[Stillinger-Weber (force field)] wurtzite CdS in P63mc, +1% biaxial strain in the (0001) plane: lowest optical phonon frequency at Γ (imaginary shown as negative) = 96.00 cm^-1